| Formula | Space group | experimental value | Method | Result |
|---|---|---|---|---|
| cubic CoSe2 | Pa-3 | density 7.1618 g/cm³ (300 K), a = 5.857 Å (pyrite) | GGA-PBEsol | crystal density 7.644 g/cm^3; ⟨dNN⟩ 2.371 angstrom; lattice constant a 5.733 angstrom; mean distance d_avg of the 6 nearest atoms from the Co site 2.371 angstrom |
| Al3N2As | P3m1 | - | GGA-PBE | crystal density 3.662 g/cm^3; ⟨dNN⟩ 1.998 angstrom; lattice constant a 3.311 angstrom; unit-cell parameter c 8.779 angstrom; average distance from the Al site to its first coordination shell 1.967 angstrom |
| Al2In3As5 | No. 119 | - | GGA-PBEsol | crystal density 4.942 g/cm^3; ⟨dNN⟩ 2.550 angstrom; lattice constant a 4.188 angstrom; unit-cell parameter c 29.61 angstrom; mean distance d_avg of the 4 nearest atoms from the As site 2.566 angstrom |
| NbTaP2O10 | No. 6 | - | r²SCAN | crystal density 4.772 g/cm^3; ⟨dNN⟩ 1.649 angstrom; lattice constant a 4.281 angstrom; lattice parameter b 3.660 angstrom; unit-cell parameter c 11.01 angstrom; conventional unit cell angle β 90.08 degrees |